formula  symmetry  case  functional  result
orthorhombic MgAl2SiN4  Pmn21, orthorhombic  -  r²SCAN+rVV10  mass per unit volume 3.22 g/cc; E_compound − E_competing phases 4 meV per atom; cohesion energy 5.71 eV atom⁻¹
orthorhombic nickel rhodium phosphide Ni2RhP  Cmcm, orthorhombic  -  DFT-r2SCAN  mass per unit volume 9.06 g/cc; E_compound − E_competing phases 49 meV per atom; cohesion energy 5.02 eV atom⁻¹; D(EF) 0.64 per eV per atom
rhombohedral Mg2NCl  R-3m, rhombohedral  compare: mixture  LDA against the same mixture relaxed again  E(compound) − E(competing-phase mixture) in DFT-LDA -20 meV per atom
tetragonal niobium copper silicide Nb5Cu4Si4(3 0 1)  I4/m, tetragonal  -  DFT-r2SCAN  surface energy γ 2.28 J m⁻²
Fe2NiSi  F-43m  -  r²SCAN+DMFT at 600 K with a fixed double counting  percentage of magnetic-ion-derived states at the poorer edge of the DMFT gap Eg, reported as 0 if Eg is zero or set by a wide band 0.00 %
orthorhombic hafnium bismuth antimonide Hf3Bi2Sb  Cmcm, orthorhombic  -  optB86b-vdW  mean atomic volume 23.7 Å³/atom
monoclinic MnC4N4H20Te2  C2/c, monoclinic  -  r²SCAN+rVV10  magnetic moment per atom 0.00 μ_B/atom
chalcopyrite MgSnAs2  -  -  DFT-r2SCAN  energy required to release solid arsenic 0.25 eV per As atom; relative mass loss Δm/m0 for the first As removal step 34.1 %